Within DFT-r2SCAN, V3BN (space group Cmcm) is found to have an average volume per atom of 10 Å³/atom.
FeBe5 (space group P-3m1) was studied in DFT-r2SCAN, where its average volume per atom equals 8 Å³/atom.
Cs2NaLuCl6 double perovskite (space group Fm-3m) was studied in DFT-PBE, where its average volume per atom equals 32 Å³/atom.
Within r²SCAN+U, K4MnMo3O12 (space group P-1) is found to have an average volume per atom of 18 Å³/atom.